Computed values

[HSE06-D3(BJ)//r2SCAN+rVV10 with a CCSD(T) cluster correction] Si(111), with one OH on each top Si atom, etch step (*Si)3Si(OH) + HCl(g) → (*Si)3SiCl + H2O(g) (HCl replacing OH), 1.15 nm² cell (remark: r2SCAN+rVV10 missed its lab check on barriers; a higher saddle may lie on the way; a lower path may exist; the saddle covers only a later part of the step): E_a from the start of the path = 0.60 eV, E(TS) − E(separated reactants) = 0.26 eV
[rev-vdW-DF2//r2SCAN+rVV10] a-SiO2 (1.4 free OH nm⁻²), etch step (*O)2SiF2 + Cl2(g) → (*O)SiClF2 + *OCl (Cl2 breaking the Si-O back bond; once the site has reacted with 1 HF), reacting Si: initial d(Si-F) = 1.58, 1.58 Å, d(Si-O) = 1.59, 1.60 Å, 1.59 Å bond broken, 1.45 nm² supercell (remark: r2SCAN+rVV10 missed its lab check on barriers; a lower path may exist; one patch of a glass that a learned potential made; one site of one small amorphous model; the surface is metastable, as it has a lower form): E_a (from the adsorbed state) = 2.78 eV, E(TS) − E(separated reactants) = 2.42 eV, reverse barrier = 1.25 eV, largest energy rise from any state to a later one on the reaction profile (overall barrier) = 2.78 eV